Simulation summary

- intermetallic Ni2Al3 (space group P-3m1, no. 164), carbon atoms randomly occupying nickel lattice sites, 15% of Ni sites, equivalent to 6.0 per 100 total lattice sites: DFT-PBEsol (remark: many defects may have changed form on relaxing; a cell changed shape, which a film might not allow) crystallographic density Dx 4.59 g/cm³, volume change relative to the perfect crystal with the same number of lattice sites (uncertainty at least 0.5 percentage points) -1.1 %
- amorphous InGaO_x (In/Ga = 2/1), In atom (bonded to 5 O and 1 H; to 6 O without the defect; 2.17 Å from the defect) at an O vacancy holding one H (charge +1; as H on metal; the missing O was bonded to 2 In and 1 Ga; nearest metals Ga at 1.9 Å, In at 2.1 Å, In at 2.2 Å, In at 3.4 Å and In at 3.6 Å): DFT (r2SCAN) (remark: not checked against measurements; a learned potential made the glass; without the cell's charged background, about 0.2 eV higher per unit of positive charge; with the core hole its sign may differ) In 1s BE shift (initial state only) vs. mean In BE of the defect-free film 0.10 eV, initial-state indium 1s core-electron binding energy minus that of the same atom without the defect 0.47 eV
- regular Hf-O bond in the interfacial region of orthorhombic HfO2(100) on amorphous SiO2, 0.6 Å into the orthorhombic HfO2 from interface 1, total charge 0, reaction: Hf-O + H2 → Hf-H + H-O: DFT (r2SCAN) (remark: one path at one site in one model; not checked against measurements) relative energy of the initial state (zero: separated neutral site and H2 gas molecule) 0.11 eV, saddle-point energy relative to the neutral site and H2 at infinite separation 1.78 eV, relative energy of the final state (zero: separated neutral site and H2 gas molecule) 0.96 eV
- GeS2 (amorphous), reaction S-S + H2O → S-OH + H-S of one molecule with one S-S bond, at one 2.05 Å bond picked for a low product, with the attacked S bonded to 2 S, and the leaving S to 1 S and 1 Ge at an angle of 98° to the bond, in the product: r2SCAN+rVV10 (remark: a learned potential made the glass) QTAIM charge of the attacked S center 0.57 e, leaving S Bader charge -0.29 e, Bader effective charge of the O atom originating from the molecule -1.15 e, Bader effective charge of the H atom that undergoes transfer -0.02 e
- OH-terminated bixbyite In2O3(111) with a bridging OH density of 3.4 nm⁻², C atom (in C9H17N2Zr; bonded to 3 H and N; 0.9 Å above the adsorbate-free surface's top heavy atom) of the adsorbed product of the step O-H* + ZrCp(NMe2)3 → O-Zr(C5H5)(NMe2)2* + HNMe2, surface coverage 0.56 nm⁻²: r2SCAN on r2SCAN+rVV10 geometries (remark: the product may have lower forms) initial-state Bader charge of C (no core hole) 0.28 e, Bader charge of C with the core hole (hole charge included) -0.81 e, Bader electrons gained by the adsorbate upon core-hole creation (overestimates the charge transfer) 0.18
- the reaction CH3OH* → CH2OH* + H* on Ru(0001) precovered with 1.9 chd per nm², 1.59 nm² cell, chd: 1,3-cyclohexadiene: r2SCAN+rVV10//rev-vdW-DF2 (remark: the same calculation in rev-vdW-DF2 missed its lab check on clean surfaces' barriers; any barrier to entering the layer is left out) saddle-point energy with respect to the gaseous reactant 0.17 eV
- Si2Cl6* → SiCl2SiCl3* + Cl*, Ni/Si-terminated NiSi(111), 1.9 Me-amd nm⁻² precoverage, 1.54 nm² cell, Me-amd: N,N'-dimethylacetamidinate: harmonic transition-state theory on rev-vdW-DF2 (remark: this method missed its lab check on clean surfaces' barriers; the search may have missed a lower arrangement of the layer; may be too fast, as any rise to the separated fragments isn't counted) log10(k1/s⁻¹), forward step, T = 200 °C 7.4, log10(k1/s⁻¹), forward step, T = 300 °C 8.3, log10(k1/s⁻¹), forward step, T = 400 °C 9.0, log10(sr) at 300 °C, with sr the reactive sticking coefficient without blocking by the layer -3.3
- amorphous InGaO_x (In/Ga = 1/2), O atom (bonded to 1 In and 3 Ga; 2.77 Å from the defect) at interstitial H (charge -1; as H on metal; nearest metals Ga at 1.6 Å, In at 2.1 Å, Ga at 2.8 Å, Ga at 2.8 Å and Ga at 2.8 Å): DFT (r2SCAN) (remark: not checked against measurements; a learned potential made the glass; usually not the lowest form at this charge; without the cell's charged background, about 0.2 eV higher per unit of positive charge; with the core hole its sign may differ) O 1s BE shift (initial state only) vs. mean O BE of the defect-free film -0.20 eV, initial-state oxygen 1s core-electron binding energy minus that of the same atom without the defect -0.20 eV
- (0001) surface of β-Si3N4 terminated by F (6.0 nm⁻²) and NH (6.0 nm⁻²), etch step (*N)2SiF2 + H2O(g) → (*N)SiF2(OH) + *NH (H2O breaking the Si-N back bond; once the site has reacted with 1 HF; the site also has a dative bond to *NH2), 1.50 nm² slab model: transition-state theory on rev-vdW-DF2//r2SCAN+rVV10 (remark: r2SCAN+rVV10 missed its lab check on barriers; a higher saddle may lie on the way; a lower path may exist) log10 reaction rate (s⁻¹ per free site, from gas, 1 Torr, 25 °C) -11.5, log10 reaction rate (s⁻¹ per free site, from gas, 1 Torr, 250 °C) -6.0, log10 reaction rate (s⁻¹ per free site, from gas, 1 Torr, 600 °C) -3.1, log10 of the forward rate constant (s⁻¹) at 25 °C, starting from the adsorbed reactant -7.2, log10 of the forward rate constant (s⁻¹) at 250 °C, starting from the adsorbed reactant 0.4, log10 of the forward rate constant (s⁻¹) at 600 °C, starting from the adsorbed reactant 4.3
- amorphous GaZnO_x (Ga/Zn = 1/5), O atom (bonded to 4 Zn; 2.91 Å from the defect) at an O vacancy holding two H (charge +2; as one H on metal and a hydroxyl; the missing O was bonded to 4 Zn; nearest metals Zn at 1.9 Å, Zn at 2.0 Å, Zn at 2.4 Å, Zn at 2.7 Å and Zn at 3.5 Å): DFT (r2SCAN) (remark: not checked against measurements; a learned potential made the glass; without the cell's charged background, about 0.2 eV higher per unit of positive charge; with the core hole its sign may differ) O 1s BE shift (initial state only) vs. mean O BE of the defect-free film 0.49 eV, initial-state oxygen 1s core-electron binding energy minus that of the same atom without the defect 0.44 eV
- the reaction Rh(CH2CHCH2)3* + O* → Rh(CH2CHCH2)2(CH2CHCH)* + OH* on Rh(111): RPBE//rev-vdW-DF2 (remark: a lower path, on which other bonds change too, may exist; the barrier may be far too high, as the path may not begin at the reactant's lowest pose) reaction barrier referenced to the separately adsorbed reactants 0.73 eV
- Cu(hfac)2 adsorbed on Al/Cu-terminated θ-CuAl2(101), hfac: hexafluoroacetylacetonate: detailed balance with unit sticking on r2SCAN+rVV10//rev-vdW-DF2 (remark: the same calculation in rev-vdW-DF2 missed its lab check on binding energies; a bond is so stretched that an adsorbate may be little more than its pieces; some starts fell apart, so it may be short-lived) log10 of the thermal desorption rate constant k_des in s⁻¹ at 200 °C -25.1, log10 of the thermal desorption rate constant k_des in s⁻¹ at 300 °C -17.6, log10 of the thermal desorption rate constant k_des in s⁻¹ at 400 °C -12.3
- α-cristobalite SiO2(101) surface with 4.9 single silanol groups per nm², gain peak (mostly the O-H stretch of OH bonded to Hf) in the infrared difference spectrum (after less before, reacting groups only, field normal to the surface, 20 cm-1 line width) of the step Hf-O-H* + SiH(NMe2)3 → Hf-O-SiH(NMe2)2* + HNMe2 (earlier: HfCl4 binds at O-H and loses Cl as HCl, then H2O replaces the grafted group's Cl with OH, releasing HCl (three times)), A_cell = 1.6 nm²: r2SCAN+rVV10 (remark: such values missed their lab check in r2SCAN+rVV10; the product may have lower forms) ν̃_harm 3894 1/cm
- rutile germanium dioxide (space group P4_2/mnm, no. 136), platinum at the germanium position, lowest-energy configuration for each charge state: hybrid DFT (HSE06) (remark: the supercell may bias an open shell's anisotropy; not checked against measurements) CTL (+1/0) referenced to the valence band edge, cell volume changed hydrostatically by -1.5% 0.488 eV, CTL (+1/0) referenced to the valence band edge, cell volume changed hydrostatically by +1.5% 0.475 eV, Fermi level above EV at which the stable charge state changes between +1 and 0, with -2% biaxial strain in the (001) plane 0.539 eV, thermodynamic transition level ε(+1/0) relative to the valence band maximum, uniaxial stress along [100] giving -1% strain 0.491 eV, thermodynamic transition level ε(+1/0) relative to the valence band maximum, uniaxial stress along [100] giving +1% strain 0.482 eV
- Se segregant at the N-terminated Cu(111)/TiN(111) coincidence interface, interfacial solute density of one atom per 0.66 nm², 4:3 surface cells in coincidence at 30°, TiN side strained by -2.4% and -2.4%: DFT (r2SCAN) (remark: this method missed its lab check; an idealized interface, with no sites tried inside the TiN) Rice-Wang change in work of separation per solute atom, solute on the Cu fracture surface (negative if embrittling) -2.53 eV, change in work of separation per area for cleavage that leaves the solute on copper -0.61 J m-2
- non-crystalline In–Ga–Zn oxide with [In]:[Ga]:[Zn] = 3:2:1, O atom (bonded to 3 In and 1 Ga; 3.24 Å from the defect) at an O vacancy (charge +2; the missing O was bonded to 3 In; nearest metals In at 2.0 Å, In at 2.3 Å, In at 2.4 Å, Ga at 3.1 Å and Ga at 3.4 Å): DFT (r2SCAN) (remark: not checked against measurements; a learned potential made the glass; without the cell's charged background, about 0.2 eV higher per unit of positive charge; with the core hole its sign may differ) O 1s BE shift (initial state only) vs. mean O BE of the defect-free film 0.24 eV, initial-state oxygen 1s core-electron binding energy minus that of the same atom without the defect -0.13 eV